Calculations on Ta dissolved in ZrSi₂ in Cmcm (Δμ_i ≤ 0 and vacancy E_f ≥ 0 as the only bounds on the rich limits, no limits from other compounds) with r2SCAN (remark: not checked against measurements) yield an equilibrium activation energy of diffusion as an interstitial, from its most stable site (Zr-rich) of 3.91 eV and an equilibrium activation energy of diffusion as an interstitial, from its most stable site (Si-rich) of 5.33 eV.

With RPBE on r2SCAN geometries, we obtain for Nb dissolved in RhSi in Pnma (Δμ_i ≤ 0 and vacancy E_f ≥ 0 as the only bounds on the rich limits, no limits from other compounds) (remark: not checked against measurements) an equilibrium activation energy of diffusion as an interstitial, from its most stable site (Rh-rich) of 3.93 eV and an equilibrium activation energy of diffusion as an interstitial, from its most stable site (Si-rich) of 4.38 eV.

Calculations on Cd dissolved in TiSi₂ in Cmcm (Δμ_i ≤ 0 and vacancy E_f ≥ 0 as the only bounds on the rich limits, no limits from other compounds) with r2SCAN (remark: not checked against measurements) yield an equilibrium activation energy of diffusion as an interstitial, from its most stable site (Ti-rich) of 6.53 eV and an equilibrium activation energy of diffusion as an interstitial, from its most stable site (Si-rich) of 5.83 eV.

With optB86b-vdW on r2SCAN geometries, we obtain for W dissolved in Mo₃Si in Pm3̄n (Δμ_i ≤ 0 and vacancy E_f ≥ 0 as the only bounds on the rich limits, no limits from other compounds) (remark: not checked against measurements) an equilibrium activation energy of diffusion as an interstitial, from its most stable site (Mo-rich) of 8.53 eV and an equilibrium activation energy of diffusion as an interstitial, from its most stable site (Si-rich) of 8.94 eV.